Relaxed structures from a DFT study of ClF3 adsorbed on hydroxylated bixbyite Y2O3(111), with 3.1 bridging OH per nm²

They can include metastable forms and reference structures, such as a clean host or a free molecule. Learned potentials proposed many of the starting structures, and made any amorphous part.

A slab (ClF3H12O78Y48), relaxed in r2SCAN+rVV10 with the first 49 atoms held:
142
Lattice="14.9658 0 0 -7.4829 12.9608 0 0 0 32" pbc="T T F"
H -1.825 3.313 5.002
H 5.525 9.718 5.001
H -3.696 12.884 5
H 0.259 6.599 5.153
H -1.896 9.438 5.152
H 1.629 9.884 5.155
O -1.912 3.443 5.949
O 5.454 9.578 5.948
O -3.539 12.895 5.947
O 0.044 6.606 6.089
O -1.782 9.615 6.089
O 1.737 9.692 6.09
O 3.625 6.319 6.573
O -3.821 6.657 6.573
O 0.195 12.936 6.573
O 10.947 0.073 6.771
O 9.253 3.142 6.771
O 2.075 3.438 6.77
O 5.58 3.372 6.772
O 7.615 6.438 6.772
O 9.425 9.44 6.77
Y -1.958 5.545 7.085
Y 3.656 8.487 7.086
Y -1.699 11.879 7.085
Y 3.739 2.058 7.239
Y 7.326 2.067 7.162
Y 11.31 2.204 7.24
Y 9.509 5.306 7.162
Y 5.612 5.577 7.162
Y 7.397 8.688 7.24
Y 1.765 5.472 7.426
Y -0.001 8.637 7.362
Y -3.624 8.691 7.426
Y 1.857 11.748 7.427
Y 0.221 2.395 7.503
Y -5.519 11.567 7.505
Y 5.295 11.95 7.504
O 1.839 0.818 7.775
O 13.335 1.179 7.775
O 7.274 10.954 7.776
O 5.481 0.798 8.087
O 11.531 4.343 8.086
O -0.264 4.528 8.118
O 5.435 7.81 8.087
O 3.69 10.464 8.118
O -3.429 10.92 8.118
O -1.657 7.545 8.301
O 1.773 7.75 8.301
O -0.12 10.617 8.302
O 7.583 2.302 9.326
O 5.704 5.231 9.313
O 9.172 5.381 9.311
O 11.012 1.921 9.492
O 3.651 2.449 9.484
O 7.783 8.579 9.473
O 2.044 5.155 9.64
O -4.04 8.603 9.639
O 0.227 2.149 9.729
O -5.737 11.687 9.729
O 5.508 12.079 9.726
O 1.985 12.156 9.651
Y 2.1 0.948 10.109
Y 13.091 1.338 10.109
Y 7.254 10.663 10.107
Y 5.624 1.337 10.206
Y 10.987 4.179 10.187
Y 5.839 7.42 10.191
Y 0.002 4.324 10.317
Y -3.744 10.791 10.319
Y 3.734 10.791 10.31
Y 7.482 4.316 10.373
Y 9.115 1.199 10.539
Y 3.964 4.45 10.482
Y 1.862 7.309 10.533
Y 9.346 7.292 10.487
Y -2.108 7.678 10.533
Y 0.214 10.925 10.531
O -0.228 6.484 10.907
O 1.967 9.532 10.903
O -1.764 9.897 10.91
O 4.022 0.024 11.002
O 12.929 3.469 10.999
O 5.499 9.455 11.001
O 7.192 0.044 11.219
O 11.31 6.181 11.187
O 3.925 6.715 11.165
O 5.807 3.224 11.443
O 9.275 3.384 11.436
O 7.403 6.335 11.384
O 13.175 0.863 12.347
O 1.626 1.113 12.338
O 7.623 10.987 12.343
O 0.264 4.122 12.519
O -4.067 10.665 12.515
O 3.806 11.166 12.479
O 3.407 4.307 12.587
O 9.482 7.842 12.588
O 9.466 0.857 12.695
O 1.621 7.488 12.848
O -1.846 7.789 12.844
O 0.169 10.601 12.862
Y -1.747 3.156 13.201
Y -0.206 6.242 13.152
Y 2.205 9.683 13.168
Y 5.639 9.869 13.203
Y -2.022 9.99 13.156
Y -3.869 12.913 13.209
Y 7.48 12.958 13.287
Y 3.616 6.485 13.406
Y -3.734 6.581 13.42
Y 7.641 6.596 13.539
Y 0.122 12.719 13.498
Y 11.323 0.117 13.578
Y 1.913 3.08 13.577
Y 9.432 3.078 13.574
Y 5.307 3.463 13.562
Y 9.178 9.738 13.573
O 5.662 5.616 13.814
O 4.02 8.596 13.845
O -1.962 12.129 13.848
O -2.074 5.188 13.86
O 9.392 5.262 13.928
O 3.776 1.984 14.066
O 7.289 2.235 14.095
O 11.37 2.318 14.085
O 7.288 8.689 14.086
O -0.056 2.034 14.558
O 2.21 11.649 14.6
O 5.748 11.908 14.556
O -5.695 11.992 14.553
O 1.83 5.231 14.676
O -3.868 8.758 14.671
H -0.284 2.045 15.491
H 1.942 11.747 15.518
H 5.817 11.693 15.49
H -5.567 12.184 15.486
H 1.763 5.35 15.627
H -3.716 8.776 15.62
F 7.955 0.326 15.742
Cl 6.97 2.005 15.881
F 6.036 3.573 15.861
F 6.632 1.825 17.655

A slab (ClF3H12O78Y48), relaxed in r2SCAN+rVV10 with the first 49 atoms held:
142
Lattice="14.9658 0 0 -7.4829 12.9608 0 0 0 32" pbc="T T F"
H -1.825 3.313 5.002
H 5.525 9.718 5.001
H -3.696 12.884 5
H 0.259 6.599 5.153
H -1.896 9.438 5.152
H 1.629 9.884 5.155
O -1.912 3.443 5.949
O 5.454 9.578 5.948
O -3.539 12.895 5.947
O 0.044 6.606 6.089
O -1.782 9.615 6.089
O 1.737 9.692 6.09
O 3.625 6.319 6.573
O -3.821 6.657 6.573
O 0.195 12.936 6.573
O 10.947 0.073 6.771
O 9.253 3.142 6.771
O 2.075 3.438 6.77
O 5.58 3.372 6.772
O 7.615 6.438 6.772
O 9.425 9.44 6.77
Y -1.958 5.545 7.085
Y 3.656 8.487 7.086
Y -1.699 11.879 7.085
Y 3.739 2.058 7.239
Y 7.326 2.067 7.162
Y 11.31 2.204 7.24
Y 9.509 5.306 7.162
Y 5.612 5.577 7.162
Y 7.397 8.688 7.24
Y 1.765 5.472 7.426
Y -0.001 8.637 7.362
Y -3.624 8.691 7.426
Y 1.857 11.748 7.427
Y 0.221 2.395 7.503
Y -5.519 11.567 7.505
Y 5.295 11.95 7.504
O 1.839 0.818 7.775
O 13.335 1.179 7.775
O 7.274 10.954 7.776
O 5.481 0.798 8.087
O 11.531 4.343 8.086
O -0.264 4.528 8.118
O 5.435 7.81 8.087
O 3.69 10.464 8.118
O -3.429 10.92 8.118
O -1.657 7.545 8.301
O 1.773 7.75 8.301
O -0.12 10.617 8.302
O 7.58 2.321 9.313
O 5.716 5.248 9.311
O 9.177 5.411 9.326
O 11.016 1.932 9.484
O 3.641 2.447 9.473
O 7.793 8.572 9.493
O 2.049 5.157 9.638
O 1.992 12.149 9.64
O 0.227 2.146 9.728
O -4.041 8.598 9.651
O -5.737 11.687 9.726
O 5.505 12.079 9.729
Y 2.1 0.947 10.107
Y 13.092 1.341 10.109
Y 7.258 10.664 10.11
Y 5.617 1.343 10.191
Y 10.993 4.198 10.206
Y 5.849 7.421 10.187
Y 0.006 4.319 10.319
Y -3.734 10.795 10.31
Y 3.734 10.796 10.317
Y 7.484 4.317 10.373
Y 9.126 1.204 10.482
Y 3.974 4.444 10.487
Y 1.884 7.293 10.533
Y 9.366 7.29 10.539
Y -2.089 7.68 10.531
Y 0.218 10.915 10.533
O -0.21 6.481 10.909
O 1.978 9.517 10.907
O -1.76 9.894 10.902
O 4.023 0.031 11
O 12.93 3.466 11.001
O 5.493 9.458 10.999
O 7.184 0.038 11.165
O 11.328 6.202 11.218
O 3.954 6.7 11.186
O 5.774 3.24 11.384
O 9.267 3.413 11.442
O 7.394 6.336 11.436
O 13.186 0.847 12.338
O 1.635 1.105 12.342
O 7.626 10.974 12.347
O 0.276 4.102 12.515
O -4.095 10.669 12.479
O 3.777 11.125 12.519
O 9.529 0.793 12.587
O 3.429 4.287 12.588
O 9.487 7.765 12.695
O 1.656 7.464 12.844
O 0.183 10.616 12.848
O -1.787 7.803 12.862
Y -1.769 3.15 13.209
Y -0.162 6.211 13.156
Y 2.176 9.658 13.152
Y 5.619 9.866 13.201
Y -2.01 10.025 13.168
Y -3.888 12.906 13.202
Y 7.483 12.956 13.287
Y 3.646 6.433 13.42
Y 0.055 12.846 13.407
Y 5.429 3.315 13.539
Y -3.597 6.703 13.498
Y 11.338 0.112 13.577
Y 9.31 2.86 13.562
Y 1.939 3.076 13.573
Y 7.58 6.625 13.574
Y 9.2 9.744 13.579
O 7.268 2.092 13.814
O -2.043 5.193 13.848
O -1.975 12.141 13.844
O 5.709 5.499 13.928
O 4.023 8.567 13.86
O 3.793 1.963 14.085
O 11.356 2.274 14.065
O 9.38 5.189 14.095
O 7.269 8.683 14.085
O -0.058 2.029 14.553
O -3.714 9.05 14.6
O 5.745 11.891 14.558
O -5.707 11.98 14.555
O 1.826 5.229 14.67
O 2.034 11.924 14.675
H -0.29 2.045 15.486
H -3.662 8.772 15.52
H 5.849 11.688 15.492
H -5.554 12.149 15.489
H 1.735 5.352 15.619
H 1.964 11.806 15.626
F 10.699 6.727 15.737
F 8.851 3.44 15.862
Cl 9.738 5.032 15.881
F 10.058 4.831 17.655

A slab (ClF3H12O78Y48), relaxed in r2SCAN+rVV10 with the first 49 atoms held:
142
Lattice="14.9658 0 0 -7.4829 12.9608 0 0 0 32" pbc="T T F"
H -1.825 3.313 5.002
H 5.525 9.718 5.001
H -3.696 12.884 5
H 0.259 6.599 5.153
H -1.896 9.438 5.152
H 1.629 9.884 5.155
O -1.912 3.443 5.949
O 5.454 9.578 5.948
O -3.539 12.895 5.947
O 0.044 6.606 6.089
O -1.782 9.615 6.089
O 1.737 9.692 6.09
O 3.625 6.319 6.573
O -3.821 6.657 6.573
O 0.195 12.936 6.573
O 10.947 0.073 6.771
O 9.253 3.142 6.771
O 2.075 3.438 6.77
O 5.58 3.372 6.772
O 7.615 6.438 6.772
O 9.425 9.44 6.77
Y -1.958 5.545 7.085
Y 3.656 8.487 7.086
Y -1.699 11.879 7.085
Y 3.739 2.058 7.239
Y 7.326 2.067 7.162
Y 11.31 2.204 7.24
Y 9.509 5.306 7.162
Y 5.612 5.577 7.162
Y 7.397 8.688 7.24
Y 1.765 5.472 7.426
Y -0.001 8.637 7.362
Y -3.624 8.691 7.426
Y 1.857 11.748 7.427
Y 0.221 2.395 7.503
Y -5.519 11.567 7.505
Y 5.295 11.95 7.504
O 1.839 0.818 7.775
O 13.335 1.179 7.775
O 7.274 10.954 7.776
O 5.481 0.798 8.087
O 11.531 4.343 8.086
O -0.264 4.528 8.118
O 5.435 7.81 8.087
O 3.69 10.464 8.118
O -3.429 10.92 8.118
O -1.657 7.545 8.301
O 1.773 7.75 8.301
O -0.12 10.617 8.302
O 7.571 2.305 9.313
O 5.704 5.239 9.307
O 9.174 5.391 9.306
O 11.02 1.926 9.474
O 3.64 2.437 9.48
O 7.786 8.574 9.471
O 2.045 5.161 9.641
O -4.034 8.61 9.647
O 1.98 12.152 9.645
O 0.233 2.144 9.734
O -5.728 11.682 9.734
O 5.503 12.082 9.727
Y 2.102 0.946 10.103
Y 13.088 1.345 10.102
Y 7.248 10.657 10.1
Y 5.618 1.334 10.205
Y 10.994 4.187 10.187
Y 5.841 7.414 10.186
Y 0.01 4.322 10.321
Y -3.74 10.79 10.331
Y 3.731 10.795 10.318
Y 7.483 4.313 10.361
Y 9.128 1.216 10.492
Y 3.969 4.443 10.487
Y 1.876 7.307 10.546
Y 9.347 7.291 10.484
Y -2.1 7.667 10.525
Y 0.216 10.942 10.549
O -0.218 6.483 10.914
O 1.956 9.538 10.928
O -1.757 9.889 10.924
O 12.935 3.474 10.998
O 5.491 9.451 10.987
O 4.018 0.022 11.05
O 7.186 0.059 11.223
O 11.322 6.186 11.185
O 3.942 6.703 11.185
O 5.777 3.233 11.38
O 9.28 3.39 11.393
O 7.397 6.329 11.39
O 13.164 0.875 12.325
O 7.622 10.968 12.313
O 1.644 1.09 12.355
O 0.283 4.113 12.524
O 3.81 11.139 12.494
O 9.563 0.828 12.597
O 3.429 4.289 12.587
O 9.495 7.843 12.576
O -4.006 10.685 12.566
O -1.826 7.796 12.847
O 1.639 7.475 12.861
O 0.144 10.662 12.892
Y -1.975 9.931 13.148
Y -1.762 3.157 13.211
Y -0.184 6.226 13.156
Y 2.198 9.695 13.183
Y 5.632 9.848 13.195
Y -4.018 12.919 13.232
Y 7.441 12.948 13.26
Y 3.652 6.436 13.42
Y -3.738 6.573 13.426
Y 9.375 3.073 13.549
Y 5.461 3.323 13.533
Y 7.641 6.567 13.542
Y 0.248 12.922 13.479
Y 11.36 0.129 13.578
Y 1.948 3.097 13.584
Y 9.168 9.724 13.568
O 4.02 8.572 13.846
O 7.369 2.207 13.86
O -2.06 5.198 13.859
O 9.403 5.274 13.919
O 5.712 5.495 13.903
O 3.816 1.95 14.053
O 11.365 2.309 14.09
O 7.289 8.666 14.075
O -1.955 12.191 14.058
O -0.06 2.028 14.535
O -5.88 11.948 14.507
O 5.752 11.889 14.536
O 2.22 11.773 14.594
O 1.853 5.218 14.688
O -3.862 8.735 14.666
H -5.607 12.102 15.416
H -0.271 2.009 15.473
H 5.874 11.687 15.467
H 1.857 11.786 15.485
H 1.771 5.345 15.637
H -3.722 8.779 15.617
F -3.732 12.257 15.795
Cl -1.948 12.438 15.849
F 0.006 12.632 15.763
F -2.059 12.634 17.656

A slab (ClF3H12O78Y48), relaxed in r2SCAN+rVV10 with the first 49 atoms held:
142
Lattice="14.9658 0 0 -7.4829 12.9608 0 0 0 32" pbc="T T F"
H -1.825 3.313 5.002
H 5.525 9.718 5.001
H -3.696 12.884 5
H 0.259 6.599 5.153
H -1.896 9.438 5.152
H 1.629 9.884 5.155
O -1.912 3.443 5.949
O 5.454 9.578 5.948
O -3.539 12.895 5.947
O 0.044 6.606 6.089
O -1.782 9.615 6.089
O 1.737 9.692 6.09
O 3.625 6.319 6.573
O -3.821 6.657 6.573
O 0.195 12.936 6.573
O 10.947 0.073 6.771
O 9.253 3.142 6.771
O 2.075 3.438 6.77
O 5.58 3.372 6.772
O 7.615 6.438 6.772
O 9.425 9.44 6.77
Y -1.958 5.545 7.085
Y 3.656 8.487 7.086
Y -1.699 11.879 7.085
Y 3.739 2.058 7.239
Y 7.326 2.067 7.162
Y 11.31 2.204 7.24
Y 9.509 5.306 7.162
Y 5.612 5.577 7.162
Y 7.397 8.688 7.24
Y 1.765 5.472 7.426
Y -0.001 8.637 7.362
Y -3.624 8.691 7.426
Y 1.857 11.748 7.427
Y 0.221 2.395 7.503
Y -5.519 11.567 7.505
Y 5.295 11.95 7.504
O 1.839 0.818 7.775
O 13.335 1.179 7.775
O 7.274 10.954 7.776
O 5.481 0.798 8.087
O 11.531 4.343 8.086
O -0.264 4.528 8.118
O 5.435 7.81 8.087
O 3.69 10.464 8.118
O -3.429 10.92 8.118
O -1.657 7.545 8.301
O 1.773 7.75 8.301
O -0.12 10.617 8.302
O 7.571 2.318 9.29
O 5.712 5.238 9.29
O 9.168 5.384 9.289
O 11.043 1.936 9.462
O 3.645 2.423 9.463
O 7.761 8.589 9.458
O 2.04 5.141 9.632
O -4.048 8.62 9.628
O 2.008 12.153 9.627
O 0.237 2.159 9.736
O -5.732 11.674 9.737
O 5.498 12.08 9.733
Y 2.1 0.941 10.118
Y 13.104 1.345 10.113
Y 7.248 10.666 10.115
Y 5.627 1.322 10.197
Y 11.007 4.208 10.198
Y 5.813 7.415 10.198
Y 3.712 10.794 10.342
Y 7.485 4.314 10.354
Y 0.012 4.356 10.363
Y 9.325 7.297 10.439
Y -3.729 10.768 10.353
Y 9.144 1.229 10.454
Y 3.979 4.425 10.45
Y 0.242 10.942 10.534
Y 1.866 7.276 10.553
Y -2.113 7.695 10.559
O -0.241 6.523 10.899
O 1.968 9.496 10.911
O -1.728 9.911 10.922
O 12.954 3.469 10.994
O 5.476 9.47 10.991
O -3.463 12.957 10.998
O 7.23 0.088 11.157
O 11.268 6.221 11.151
O 3.942 6.649 11.167
O 5.799 3.214 11.372
O 9.285 3.397 11.368
O 7.373 6.327 11.365
O 13.195 0.87 12.353
O 1.652 1.077 12.355
O 7.596 10.981 12.355
O 9.59 0.873 12.544
O 3.468 4.195 12.53
O 9.385 7.864 12.518
O 0.285 4.169 12.61
O -4.01 10.611 12.609
O 3.735 11.121 12.577
O 0.271 10.727 12.804
O 1.662 7.386 12.852
O -1.956 7.844 12.89
Y -1.724 3.135 13.192
Y 2.156 9.58 13.222
Y 5.615 9.888 13.182
Y -1.862 10.058 13.225
Y -3.898 12.875 13.192
Y -0.307 6.31 13.319
Y -7.479 12.958 13.318
Y 11.105 6.603 13.431
Y 0.161 12.959 13.423
Y 9.374 3.071 13.524
Y 5.472 3.3 13.527
Y 3.662 6.328 13.456
Y 7.606 6.569 13.522
Y 11.315 0.142 13.612
Y 1.969 3.111 13.648
Y 9.167 9.702 13.626
O -2.226 5.165 13.703
O -1.9 12.239 13.75
O 4.051 8.499 13.768
O 7.378 2.218 13.883
O 9.327 5.253 13.863
O 5.728 5.458 13.872
O 3.84 1.925 14.064
O 11.375 2.333 14.079
O 7.221 8.668 14.059
O -0.038 2.018 14.569
O 5.74 11.898 14.566
O -5.707 11.969 14.569
O 2.402 4.985 14.831
O 1.997 12.328 14.771
O -4.441 8.353 14.856
H 1.691 5.438 15.327
F 0.159 6.273 15.357
H -0.245 2.083 15.506
F 1.561 9.446 15.471
H 5.823 11.695 15.502
H -5.567 12.134 15.506
H -3.858 8.593 15.583
Cl -0.305 9.539 15.642
F -2.17 9.698 15.591
H 1.89 11.811 15.574

A slab (ClF3H12O78Y48), relaxed in r2SCAN+rVV10 with the first 49 atoms held:
142
Lattice="14.9658 0 0 -7.4829 12.9608 0 0 0 32" pbc="T T F"
H -1.825 3.313 5.002
H 5.525 9.718 5.001
H -3.696 12.884 5
H 0.259 6.599 5.153
H -1.896 9.438 5.152
H 1.629 9.884 5.155
O -1.912 3.443 5.949
O 5.454 9.578 5.948
O -3.539 12.895 5.947
O 0.044 6.606 6.089
O -1.782 9.615 6.089
O 1.737 9.692 6.09
O 3.625 6.319 6.573
O -3.821 6.657 6.573
O 0.195 12.936 6.573
O 10.947 0.073 6.771
O 9.253 3.142 6.771
O 2.075 3.438 6.77
O 5.58 3.372 6.772
O 7.615 6.438 6.772
O 9.425 9.44 6.77
Y -1.958 5.545 7.085
Y 3.656 8.487 7.086
Y -1.699 11.879 7.085
Y 3.739 2.058 7.239
Y 7.326 2.067 7.162
Y 11.31 2.204 7.24
Y 9.509 5.306 7.162
Y 5.612 5.577 7.162
Y 7.397 8.688 7.24
Y 1.765 5.472 7.426
Y -0.001 8.637 7.362
Y -3.624 8.691 7.426
Y 1.857 11.748 7.427
Y 0.221 2.395 7.503
Y -5.519 11.567 7.505
Y 5.295 11.95 7.504
O 1.839 0.818 7.775
O 13.335 1.179 7.775
O 7.274 10.954 7.776
O 5.481 0.798 8.087
O 11.531 4.343 8.086
O -0.264 4.528 8.118
O 5.435 7.81 8.087
O 3.69 10.464 8.118
O -3.429 10.92 8.118
O -1.657 7.545 8.301
O 1.773 7.75 8.301
O -0.12 10.617 8.302
O 7.578 2.322 9.3
O 5.712 5.243 9.301
O 9.175 5.393 9.303
O 11.036 1.933 9.476
O 3.637 2.436 9.471
O 7.774 8.584 9.47
O 2.035 5.15 9.646
O -4.04 8.602 9.643
O 2.004 12.156 9.64
O 0.227 2.161 9.744
O -5.731 11.678 9.741
O 5.503 12.083 9.739
Y 2.103 0.942 10.116
Y 13.097 1.335 10.093
Y 7.25 10.664 10.112
Y 5.619 1.339 10.186
Y 10.988 4.19 10.184
Y 5.828 7.421 10.188
Y 0.012 4.348 10.347
Y -3.73 10.779 10.347
Y 3.722 10.79 10.34
Y 7.48 4.316 10.358
Y 9.132 1.22 10.484
Y 3.977 4.435 10.464
Y 1.878 7.294 10.537
Y 9.326 7.298 10.454
Y -2.107 7.682 10.537
Y 0.235 10.952 10.519
O -0.228 6.508 10.917
O 1.971 9.506 10.922
O -1.735 9.888 10.921
O 4.026 0.013 11.016
O 12.931 3.472 11.027
O 5.488 9.462 11.008
O 7.199 0.095 11.167
O 11.297 6.179 11.203
O 3.949 6.688 11.178
O 5.793 3.226 11.379
O 9.279 3.399 11.39
O 7.384 6.333 11.384
O 7.625 10.981 12.347
O 13.198 0.875 12.358
O 1.633 1.116 12.35
O 3.446 4.245 12.539
O 9.444 7.865 12.546
O 3.756 11.13 12.55
O 9.553 0.853 12.585
O 0.214 4.186 12.62
O -4.006 10.627 12.572
O 0.223 10.738 12.744
O 1.655 7.407 12.846
O -1.911 7.766 12.853
Y -1.733 3.026 13.165
Y -0.193 6.344 13.224
Y 2.123 9.636 13.202
Y 5.597 9.848 13.216
Y -1.862 10.014 13.177
Y -3.846 12.881 13.223
Y -7.466 12.937 13.297
Y 3.66 6.402 13.419
Y 11.097 6.675 13.391
Y 0.102 12.922 13.414
Y 9.363 3.06 13.536
Y 5.452 3.314 13.53
Y 7.604 6.575 13.539
Y 11.288 0.117 13.607
Y 1.973 3.09 13.577
Y 9.162 9.736 13.583
O 3.998 8.551 13.849
O 7.363 2.216 13.905
O 9.377 5.285 13.915
O 5.706 5.481 13.904
O -1.923 12.15 13.863
O 3.812 1.956 14.089
O 11.379 2.322 14.097
O -2.183 5.131 14.066
O 7.264 8.67 14.081
O -0.042 2.013 14.562
O 5.747 11.896 14.563
O -5.695 11.978 14.567
F 2.131 5.122 14.658
O 2 12.021 14.696
O -4.093 8.606 14.769
O 0.191 9.248 14.843
H -2.174 5.1 15.03
H -0.261 2.016 15.498
F -0.362 6.785 15.459
H 5.839 11.686 15.497
H -5.565 12.167 15.5
H 1.851 11.724 15.599
H -3.877 8.616 15.704
Cl 0.375 8.515 16.188
F 1.045 9.856 17.096
